r2SCAN+rVV10 gives the band of the O-H stretch of hydrogen-bonded OH bonded to Si (one mode per cell) at the reacting site after the step O-H* + O-MoOCl3* → (O)2MoOCl2* + HCl (earlier: MoOCl4 binds at O-H and loses Cl as HCl) on a-SiO₂ with 4.1 surface OH sites per nm² (slab model with a cell area of 1.5 nm²) (remark: such values missed their lab check in r2SCAN+rVV10; one small patch, and a learned potential made the glass; the product may have lower forms) a harmonic vibrational frequency of 3543 1/cm and a harmonic frequency with H replaced by D of 2585 1/cm.